DFT results

With HSE03, we obtain for Ba replacing Sr (Ba_Sr) (12-fold site) in Sr3Pt4Ge2 (C2/m) (substitution level 1/9) a density of states within about 0.4 eV of the Fermi level of 0.369 states/eV per atom. Calculations on a nanosheet of ZrS3 (P2_1/m) (2L) with MS-PBEl yield an electron affinity of 4.7 eV.